crystal & symmetry & theory & result \\
\hline
Na3LaAs2 & P-3m1 & r2SCAN & bulk modulus 43 GPa \\
CaCdZnAs$_2$ & P3m1 & r2SCAN & shear modulus 33 GPa; Young's modulus 83 GPa \\